Computed values

| Compound | Case | Theory | Remark | Formation energy change ΔE$_{form}$ at the VBM for defect charge -2 and a +1.5% hydrostatic change in cell volume [meV] | Formation energy shift for q = -2 at E$_F$ = E$_V$ under +2% in-plane biaxial strain on (001), energetically preferred orientation [meV] |
|---|---|---|---|---|---|
| zinc-blende ZnSe | selenium–zinc divacancy ($\mathrm{V_{Se}}$–$\mathrm{V_{Zn}}$), ground-state configuration in each charge state | HSE06 | a charge isn't stable at this strain; not checked against measurements | 206 | 13 |